Calculated properties

With r²SCAN, we obtain for In2N2NbTi3 (space group P3m1, #156) an E_form of -1.1 eV atom⁻¹. Calculations on B2C2Mg (space group Pnnm, #58) with r²SCAN yield an E_form of -0.2 eV atom⁻¹. Calculations on F2FeLiO (space group C2/c, #15) with r²SCAN+U yield an E_form of -2.5 eV atom⁻¹. Calculations on Gd2HgRh2 (space group P4/mbm, #127) with r²SCAN+rVV10 yield an E_form of -0.7 eV atom⁻¹. With r²SCAN, we obtain for Li3MnNb4O12 (space group P1, #1) an E_form of -2.7 eV atom⁻¹. Calculations on orthorhombic GeMgN2 with r²SCAN yield an E_form of -0.7 eV atom⁻¹. Calculations on AuRh2Y2 (space group Cmmm, #65) with r²SCAN yield an E_form of -0.8 eV atom⁻¹. With r²SCAN+U, we obtain for BaVSi2O7 (space group I4/m) an E_form of -3.1 eV atom⁻¹. Calculations on AcN (space group P63mc, #186) with r²SCANh yield an E_form of -1.3 eV atom⁻¹. Calculations on MnNi18O20 (space group I4/mmm, #139) with r²SCAN+U yield an E_form of -1.3 eV atom⁻¹. Calculations on Cu2NiSiO5 (space group C2/c) with r²SCAN+U yield an E_form of -1.5 eV atom⁻¹. With r²SCAN+rVV10, we obtain for Ba2Ca2OP2 (space group I4/mmm, #139) an E_form of -1.9 eV atom⁻¹.